HfTiS₂Se₂, 2D form, uniaxial Δa/a0 = +2.4% at fixed transverse dimensions, with a the shortest lattice vector; PBE; ionization energy: 5.56 eV
rock-salt ScS (space group Fm-3m); PW91; formation energy: -2.03 eV/atom; vs observed: formation enthalpy -413 kJ/mol (NaCl type, 298 K)
Li₂TiMoO₆ (space group P4/mmm), under 20 GPa; vdW-DF (remark: doubtful); density of states within about 0.2 eV of the Fermi level: 0.080 states/eV per atom
Y₂PbSnO₆ (space group R-3), cell parameters taken from La₂PbSnO₆; PBEsol; mean distance to the nearest neighbour: 2.188 Å; mean distance from the Y site to its 6 nearest neighbours: 2.326 Å
AuCrS₂ (space group P-3m1); PBE; net magnetic moment: 0.75 μB/atom
wurtzite-derived ZnSiN₂, +1.5% [100] uniaxial strain, lateral dimensions fixed; PBE; hole mass (harmonic mean over directions): 1.145 m_e
KCrO2 (space group C2/m); SevenNet-0 (machine-learned potential); highest zone-centre vibration of the computed cell: 511.4 cm⁻¹
BiSb (space group P6₃mc); PBE+D3(BJ); volume: 40.4 Å³/atom
Pb₂HfSnO₆ (space group P4mm), biaxially strained by +0.5% in the (001) plane; PET-OMAD-S (machine-learned potential); volume: 14.0 Å³/atom
Ta₂WPtSi₄ (space group Pm), ε_[010] = -1.5%, uniaxial; PBE; density of states within about 0.2 eV of the Fermi level: 0.573 states/eV per atom; energy relative to the unstrained cell: 0.625 meV/atom; uniaxial stress, positive in tension: -1.035 GPa
Nb₆AlSiC₄ (space group P-6m2); PBE (remark: doubtful: it includes the strain energy of another functional's geometry); formation energy: -0.60 eV/atom
TiMo3S8 (space group P-6m2); rev-vdW-DF2; volume: 18.3 Å³/atom